Simulation summary

## BaMg2P2 [No. 164]
r2SCAN+rVV10 results
hole mass (in the ab plane): 0.64 m_e
hole mass (along c): 0.86 m_e

## MgSO4 [Pnma]
r²SCAN results
hole mass (along b): 3.1 m_e
hole mass (along a): 36 m_e

## CsK2Mg3H9 [No. 166]
r²SCAN results
hole mass (in the ab plane): 1.2 m_e
hole mass (along c): 0.82 m_e

## C6H8N2O4 [No. 14]
r2SCAN+rVV10 results
hole mass (along c): 4.6 m_e
hole mass (along b): 9.4 m_e

## Sr2Cu2TeSF2 [P4mm]
r²SCAN results
hole mass (in the ab plane): 0.55 m_e

## Ca11GaSb9 [No. 45]
r2SCAN+rVV10 results
hole mass (along b): 0.36 m_e
hole mass (along c): 0.59 m_e
hole mass (along a): 0.62 m_e

## Na2TlAlF6 [No. 146]
r²SCAN results
hole mass (in the ab plane): 7.1 m_e
hole mass (along c): 19 m_e

## Tl2NpCl6 [P21/c]
r2SCAN+rVV10 results
hole mass (at 2° from a): 12 m_e
hole mass (along b): 21 m_e
hole mass (at 2° from the normal to the ab plane): 43 m_e

## CsCrTe2O8 [P-3]
r²SCAN results
hole mass (in the ab plane): 11 m_e

## TlCu2MoCl8 [No. 2]
r2SCAN+U+rVV10 results
hole mass (at 6° from c): 2.9 m_e
hole mass (at 4° from a): 13 m_e

## C4H8CdF4MoN2O4 [P3221]
r2SCAN+rVV10 results
hole mass (in the ab plane): 2.4 m_e
hole mass (along c): 9.2 m_e

## FrK2CoO2 [No. 139]
r²SCAN results
hole mass (in the ab plane): 5.9 m_e

## AcBi2O4Br [No. 123]
r²SCAN results
hole mass (in the ab plane): 1.0 m_e
hole mass (along c): 1.6 m_e

## Li2SrNpBr8 [P-1]
r2SCAN+rVV10 results
hole mass (at 10° from [110]): 8.0 m_e
hole mass (at 22° from [1−10]): 12 m_e
hole mass (at 20° from the normal to the ab plane): 13 m_e

## Bi3FeCr2O12 [C2/c]
r2SCAN+U results
hole mass (at 10° from c): 2.0 m_e
hole mass (at 10° from the normal to the bc plane): 6.2 m_e
hole mass (along b): 7.6 m_e

## Na2LiNpI6 [No. 146]
r2SCAN+rVV10 results
hole mass (in the ab plane): 12 m_e
hole mass (along c): 2.3 m_e

## Na2Ir(OH)6 [No. 2]
r2SCAN+rVV10 results
hole mass (at 17° from [10−1]): 4.1 m_e
hole mass (at 17° from b): 6.6 m_e

## Tl3Pm2TbTe6 [No. 12]
r2SCAN+rVV10 results
hole mass (normal to the ab plane): 0.18 m_e
hole mass (along a): 0.25 m_e
hole mass (along b): 0.25 m_e

## Hf3Ni4As4 [I-42m]
r²SCAN results
hole mass (in the ab plane): 0.69 m_e
hole mass (along c): 0.67 m_e

## MnH2P4O12 [P21/c]
r2SCAN+U results
hole mass (along a): 20 m_e

## La2Ga4O9 [No. 55]
r²SCAN results
hole mass (along a): 6.5 m_e
hole mass (along b): 26 m_e

## K2TlGaF6 [R-3]
r²SCAN results
hole mass (in the ab plane): 2.7 m_e
hole mass (along c): 3.2 m_e

## K3PdRh3O8 [No. 166]
r²SCAN results
hole mass (in the ab plane): 8.0 m_e
hole mass (along c): 37 m_e

## BaCaS2 [No. 194]
r2SCAN+rVV10 results
hole mass (in the ab plane): 1.2 m_e
hole mass (along c): 0.30 m_e